Computed values

Compound; Symmetry; System; Theory; Remark; Average defect scattering rate of 2 THz phonons from the force-constant difference alone [ns⁻¹]; Average defect scattering rate of 3 THz phonons from the force-constant difference alone [ns⁻¹]; Average defect scattering rate of 4 THz phonons from the force-constant difference alone [ns⁻¹]; Average defect scattering rate of 6 THz phonons from the force-constant difference alone [ns⁻¹]; Average defect scattering rate of 8 THz phonons from the force-constant difference alone [ns⁻¹]; Average defect scattering rate of 12 THz phonons from the force-constant difference alone [ns⁻¹]
3C-silicon carbide; F4̄3m; Al interstitial defect (Alᵢ), charge state +3, free-carrier scattering neglected, defect concentration 1 × 10²⁰ cm⁻³; HSE06 (partly with r2SCAN force constants) + T-matrix and Boltzmann transport; "the same calculation in r2SCAN missed its lab check on dopants that give free carriers; the defect's scattering is probably a little low"; 0.066; 0.40; 1.5; 10; 71; 190